DFT results

crystal & symmetry & method & remark & net spin moment [μB per atom] \\
\hline
CsRb3Mg2V2F12 & P63/mmc & r2SCAN+U & - & 0.00 \\
Ni7Pt4Te & I4/mmm & DFT-r2SCAN & the magnetic order is undecided & 0.55 \\
Mg11Zn4TiS16 & I-42m & DFT-r2SCAN & the magnetic order is undecided & 0.06 \\
Al2Ge2O7 & C2/c & DFT-r2SCAN & - & 0.00 \\
HgZn2BeTe4 & P-42m & r2SCAN+rVV10 & - & 0.00 \\
Al3SbTe3 & C2221 & r2SCAN+rVV10 & - & 0.00 \\
Mo3CrC4 & P-6m2 & DFT-r2SCAN & - & 0.00 \\
Pd2Bi & P63/mmc & r2SCAN+rVV10 & - & 0.00 \\
Co15Pt5Cu3Ge & P-3m1 & DFT-r2SCAN & the magnetic order is undecided & 1.25 \\
Mg8ZnN6 & P63/mcm & DFT-r2SCAN & - & 0.00 \\
InAs (indium monoarsenide) & - & DFT-r2SCAN & - & 0.00 \\
Ba9W7O27 & R-3m & DFT-r2SCAN & the magnetic order is undecided & 0.03 \\
MgAs2 & I4122 & r2SCAN+rVV10 & - & 0.00 \\
Cu4Zn2InO8 & I4/mmm & DFT-r2SCAN & - & 0.00 \\
CaYNi4 & Immm & DFT-r2SCAN & the magnetic order is undecided & 0.00 \\
Al4RhF15 & R-3c & DFT-r2SCAN & - & 0.00 \\